DFT results

the reactant complex of the gas-phase protolysis NbBr5 + CH3OH → Nb(CH3O)Br4 + HBr, singlet | ωB97X-D3(BJ) | entropy at 298 K and 1 bar relative to the separated reactants -150.7 J/(mol K) | total Hirshfeld charge on the first reactant's atoms -0.17 e
product complex of the gas-phase oxygen transfer CoCp(CO) + N2O → CoOCp(CO) + N2, triplet | ωB97X-D3(BJ) | entropy at 298 K and 1 bar relative to the separated reactants -102.7 J/(mol K) | total Hirshfeld charge on the first reactant's atoms 0.29 e | net spin population on the first reactant's atoms 1.10
reactant complex of the gas-phase reaction Hf(N(CH3)2)4 + Si(NH2)4 → Hf(NHSi(NH2)3)(N(CH3)2)3 + HN(CH3)2, singlet; second reactant: a molecular model of an amino group; surface modeled: silicon nitride | ωB97X-D3(BJ) | entropy at 298 K and 1 bar relative to the separated reactants -237.2 J/(mol K) | Hf-N distance (additional bond between the two reactants) 2.42 Å | Hf-N Mayer bond order (additional bond between the two reactants) 0.39 | N-Si distance (additional bond between the two reactants) 2.00 Å | N-Si Mayer bond order (additional bond between the two reactants) 0.70 | total Hirshfeld charge on the first reactant's atoms -0.06 e
prereaction complex for gas-phase formation of MoO(NHSi(NH2)3)F3 and HF from MoOF4 and Si(NH2)4, singlet; second reactant: a molecular model of an amino group; surface modeled: silicon nitride | ωB97X-D3(BJ) | entropy at 298 K and 1 bar relative to the separated reactants -156.6 J/(mol K) | total Hirshfeld charge on the first reactant's atoms -0.15 e
reactant complex of the gas-phase reaction Ru(tmm)(CO)2 + Si(CH3)(OSiH3)3 → Ru(Si(OSiH3)3)(CH3)(tmm)(CO)2, singlet; second reactant: a molecular model of a methyl; surface modeled: a low-k organosilicate; tmm: trimethylenemethane | ωB97X-D3(BJ) | entropy at 298 K and 1 bar relative to the separated reactants -204.5 J/(mol K) | Ru-Si distance (additional bond between the two reactants) 2.43 Å | Ru-Si Mayer bond order (additional bond between the two reactants) 0.62 | Ru-H distance (additional bond between the two reactants) 1.64 Å | Ru-H Mayer bond order (additional bond between the two reactants) 0.49 | C-Si distance (additional bond between the two reactants) 2.85 Å
the reactant complex of the gas-phase ligand exchange Mo(CH2CHCH2)Cp(CO)2 + AlCl3 → Mo(CH2CHCH2)Cl(CO)2 + AlCpCl2, singlet | ωB97X-D3(BJ) | entropy at 298 K and 1 bar relative to the separated reactants -176.4 J/(mol K) | O-Al distance (additional bond between the two reactants) 1.90 Å | O-Al Mayer bond order (additional bond between the two reactants) 0.60 | total Hirshfeld charge on the first reactant's atoms 0.32 e
product complex for the gas-phase ligand-exchange reaction SiHCl3 + Al(CH3)3 → SiHCl2CH3 + Al(CH3)2Cl, singlet | ωB97X-D3(BJ) | entropy at 298 K and 1 bar relative to the separated reactants -158.1 J/(mol K) | Cl-Al distance (additional bond between the two reactants) 2.54 Å | Cl-Al Mayer bond order (additional bond between the two reactants) 0.33 | total Hirshfeld charge on the first reactant's atoms -0.03 e
reactant-side complex (gas-phase insertion, ZrCl4 + SiF2 → Zr(SiClF2)Cl3), singlet | ωB97X-D3(BJ) | entropy at 298 K and 1 bar relative to the separated reactants -144.7 J/(mol K) | Zr-F distance (additional bond between the two reactants) 2.25 Å | Zr-F Mayer bond order (additional bond between the two reactants) 0.27 | total Hirshfeld charge on the first reactant's atoms 0.01 e
an intermediate of the gas-phase ligand exchange TaF5 + AlI3 → TaF4I + AlFI2, singlet, with both the old and the new bonds | ωB97X-D3(BJ) | entropy at 298 K and 1 bar relative to the separated reactants -169.3 J/(mol K) | total Hirshfeld charge on the first reactant's atoms -0.05 e
product complex of the gas-phase ligand exchange Pt(MeCp)(CH3)3 + AlH3 → PtH(MeCp)(CH3)2 + AlH2(CH3), singlet | ωB97X-D3(BJ) | entropy at 298 K and 1 bar relative to the separated reactants -162.0 J/(mol K) | Pt-Al distance (additional bond between the two reactants) 2.80 Å | Pt-Al Mayer bond order (additional bond between the two reactants) 0.28 | total Hirshfeld charge on the first reactant's atoms 0.12 e
the reactant complex of the gas-phase protolysis RhCl(PF3)2 + N2H4 → Rh(NH2NH)(PF3)2 + HCl, singlet | ωB97X-D3(BJ) | entropy at 298 K and 1 bar relative to the separated reactants -169.5 J/(mol K) | total Hirshfeld charge on the first reactant's atoms -0.21 e
reactant complex of the gas-phase reaction HfCpCl3 + Si(NH2)4 → Hf(NHSi(NH2)3)Cl3 + CpH, singlet; second reactant: a molecular model of an amino group; surface modeled: silicon nitride | ωB97X-D3(BJ) | entropy at 298 K and 1 bar relative to the separated reactants -204.8 J/(mol K) | Hf-N distance (additional bond between the two reactants) 2.37 Å | Hf-N Mayer bond order (additional bond between the two reactants) 0.43 | total Hirshfeld charge on the first reactant's atoms -0.35 e
entrance-channel complex of the gas-phase MoCl4 + SiH2Cl2 → MoHCl3 + SiHCl3 exchange reaction, triplet | ωB97X-D3(BJ) | entropy at 298 K and 1 bar relative to the separated reactants -149.0 J/(mol K) | Mo-Cl distance (additional bond between the two reactants) 2.71 Å | Mo-Cl Mayer bond order (additional bond between the two reactants) 0.34 | total Hirshfeld charge on the first reactant's atoms -0.12 e | net spin population on the first reactant's atoms 1.98
an intermediate of the gas-phase ligand exchange Rh(Me-amd)(CO)2 + AlH3 → RhH(CO)2 + AlH2(Me-amd), singlet, with both the old and the new bonds; Me-amd: N,N'-dimethylacetamidinate | ωB97X-D3(BJ) | entropy at 298 K and 1 bar relative to the separated reactants -166.6 J/(mol K) | Rh-Al distance (additional bond between the two reactants) 2.57 Å | Rh-Al Mayer bond order (additional bond between the two reactants) 0.43 | total Hirshfeld charge on the first reactant's atoms 0.17 e
the product complex of the gas-phase ligand exchange Al(CH3)2Cl + AlI3 → Al(CH3)ClI + Al(CH3)I2, singlet | ωB97X-D3(BJ) | entropy at 298 K and 1 bar relative to the separated reactants -178.1 J/(mol K) | Al-I distance (additional bond between the two reactants) 2.62 Å | Al-I Mayer bond order (additional bond between the two reactants) 0.69 | Cl-Al distance (additional bond between the two reactants) 2.28 Å | Cl-Al Mayer bond order (additional bond between the two reactants) 0.67 | total Hirshfeld charge on the first reactant's atoms -0.02 e
intermediate species in the vapor-phase ligand exchange of MoF5 with BH3 producing MoHF4 and BH2F, doublet, with both the old and the new bonds | ωB97X-D3(BJ) (ωB97X-V for some structures) | entropy at 298 K and 1 bar relative to the separated reactants -154.3 J/(mol K)
reactant complex of the gas-phase reaction HfCpCl3 + SiH(NH2)3 → HfHCl3 + Si(NH2)3(cyclo[CHCHCHCHCH]), singlet; second reactant: a molecular model of a hydride on nitride; surface modeled: silicon nitride | ωB97X-D3(BJ) | entropy at 298 K and 1 bar relative to the separated reactants -209.8 J/(mol K) | Hf-Si distance (additional bond between the two reactants) 2.98 Å | Hf-Si Mayer bond order (additional bond between the two reactants) 0.24 | Hf-N distance (additional bond between the two reactants) 2.36 Å | Hf-N Mayer bond order (additional bond between the two reactants) 0.42 | total Hirshfeld charge on the first reactant's atoms -0.25 e
reactant-side complex (gas-phase oxidative addition, Ru(CO)3 + CH4 → RuH(CH3)(CO)3), singlet | ωB97X-D3(BJ) | entropy at 298 K and 1 bar relative to the separated reactants -140.9 J/(mol K) | Ru-H distance (additional bond between the two reactants) 2.05 Å | Ru-H Mayer bond order (additional bond between the two reactants) 0.15 | total Hirshfeld charge on the first reactant's atoms -0.08 e
reactant complex of the gas-phase abstraction Pt(CH3)2(cod) + CH3 → Pt(cyclo[CH2CH2CHCHCH2CHCHCH])(CH3)2 + CH4, doublet; cod: 1,5-cyclooctadiene | ωB97X-D3(BJ) | entropy at 298 K and 1 bar relative to the separated reactants -149.6 J/(mol K) | Pt-C distance (additional bond between the two reactants) 2.18 Å | Pt-C Mayer bond order (additional bond between the two reactants) 0.84 | total Hirshfeld charge on the first reactant's atoms 0.13 e | net spin population on the first reactant's atoms 0.70
entrance-channel complex of the gas-phase NbCl5 + Al(C2H5)3 → Nb(C2H5)Cl4 + Al(C2H5)2Cl exchange reaction, singlet | ωB97X-D3(BJ) | entropy at 298 K and 1 bar relative to the separated reactants -186.1 J/(mol K) | Nb-H distance (additional bond between the two reactants) 2.32 Å | Nb-H Mayer bond order (additional bond between the two reactants) 0.13 | total Hirshfeld charge on the first reactant's atoms 0.14 e
intermediate of the gas-phase ligand exchange Rh(acac)(cod) + AlH3 → RhH(cod) + AlH2(acac), singlet, with both the old and the new bonds; acac: acetylacetonate, cod: 1,5-cyclooctadiene | ωB97X-D3(BJ) | entropy at 298 K and 1 bar relative to the separated reactants -146.4 J/(mol K) | Rh-Al distance (additional bond between the two reactants) 2.62 Å | Rh-Al Mayer bond order (additional bond between the two reactants) 0.40 | total Hirshfeld charge on the first reactant's atoms 0.18 e
intermediate of the gas-phase ligand exchange Cu(P(CH3)3)Cp + AlH3 → CuH(P(CH3)3) + AlH2Cp, singlet, with both the old and the new bonds | ωB97X-D3(BJ) | entropy at 298 K and 1 bar relative to the separated reactants -145.8 J/(mol K) | Cu-Al distance (additional bond between the two reactants) 2.61 Å | Cu-Al Mayer bond order (additional bond between the two reactants) 0.23 | total Hirshfeld charge on the first reactant's atoms 0.30 e
product-side complex on the gas-phase silylation pathway from RhCl(CO)2 + Si2H6 to Rh(SiH3)(CO)2 + SiH3Cl, singlet | ωB97X-D3(BJ) | entropy at 298 K and 1 bar relative to the separated reactants -161.2 J/(mol K) | Rh-Si distance (additional bond between the two reactants) 2.32 Å | Rh-Si Mayer bond order (additional bond between the two reactants) 0.85 | Rh-H distance (additional bond between the two reactants) 1.67 Å | Rh-H Mayer bond order (additional bond between the two reactants) 0.55 | total Hirshfeld charge on the first reactant's atoms 0.11 e
product complex for the gas-phase ligand-exchange reaction RuF5 + BH3 → RuHF4 + BH2F, quartet | ωB97X-D3(BJ) | entropy at 298 K and 1 bar relative to the separated reactants -96.1 J/(mol K) | total Hirshfeld charge on the first reactant's atoms -0.17 e | net spin population on the first reactant's atoms 3.02
intermediate of the gas-phase ligand exchange Hf(N(CH3)2)4 + AlH3 → HfH(N(CH3)2)3 + AlH2(N(CH3)2), singlet, with both the old and the new bonds | ωB97X-D3(BJ) | entropy at 298 K and 1 bar relative to the separated reactants -174.1 J/(mol K) | Hf-Al distance (additional bond between the two reactants) 3.00 Å | Hf-Al Mayer bond order (additional bond between the two reactants) 0.23 | total Hirshfeld charge on the first reactant's atoms 0.17 e
pre-reactive complex for the protonolysis reaction TiBr4 + N2H4 → Ti(NH2NH)Br3 + HBr in the gas phase, singlet | ωB97X-D3(BJ) | entropy at 298 K and 1 bar relative to the separated reactants -168.1 J/(mol K) | total Hirshfeld charge on the first reactant's atoms -0.43 e
the product complex of the gas-phase abstraction Pt(CH3)2(cod) + OH → Pt(cyclo[CH2CH2CHCHCH2CHCHCH])(CH3)2 + H2O, doublet; cod: 1,5-cyclooctadiene | ωB97X-D3(BJ) | entropy at 298 K and 1 bar relative to the separated reactants -98.1 J/(mol K) | total Hirshfeld charge on the first reactant's atoms 0.17 e | net spin population on the first reactant's atoms 1.00
product complex of the gas-phase reaction Hf(N(CH3)2)3Cp + HOSiH2OSiH2OH → Hf(OSiH2OSiH2OH)(N(CH3)2)2Cp + HN(CH3)2, singlet; second reactant: a molecular model of a pair of neighbouring silanols; surface modeled: silica | ωB97X-D3(BJ) | entropy at 298 K and 1 bar relative to the separated reactants -244.3 J/(mol K) | total Hirshfeld charge on the first reactant's atoms 0.36 e
entrance-channel complex of the gas-phase VOCl3 + BH3 → VH(BH2O)Cl3 addition, singlet | ωB97X-D3(BJ) | entropy at 298 K and 1 bar relative to the separated reactants -147.6 J/(mol K) | V-B distance (additional bond between the two reactants) 2.19 Å | V-B Mayer bond order (additional bond between the two reactants) 0.49 | V-H distance (additional bond between the two reactants) 1.79 Å | V-H Mayer bond order (additional bond between the two reactants) 0.36 | Cl-B distance (additional bond between the two reactants) 1.80 Å
the product complex of the gas-phase ligand exchange Cu(iPr-amd) + SiH2Cl2 → CuCl + SiH2ClN(C(CH3)(NCH(CH3)2))(CH(CH3)2), singlet; iPr-amd: N,N'-diisopropylacetamidinate | ωB97X-D3(BJ) | entropy at 298 K and 1 bar relative to the separated reactants -187.4 J/(mol K) | total Hirshfeld charge on the first reactant's atoms 0.40 e
the product complex of the gas-phase silylation ZrF4 + Si2H6 → Zr(SiH3)F3 + SiH3F, singlet | ωB97X-D3(BJ) | entropy at 298 K and 1 bar relative to the separated reactants -119.6 J/(mol K) | total Hirshfeld charge on the first reactant's atoms -0.14 e
intermediate species in the vapor-phase ligand exchange of MoOF4 with Al(CH3)2Cl producing MoOClF3 and Al(CH3)2F, singlet, with both the old and the new bonds | ωB97X-D3(BJ) | entropy at 298 K and 1 bar relative to the separated reactants -176.6 J/(mol K) | total Hirshfeld charge on the first reactant's atoms -0.02 e